DFT results

B4PAs2Sb (Pmm2, orthorhombic)
functional: LDA
directionally averaged hole effective mass (harmonic mean): 0.249 m_e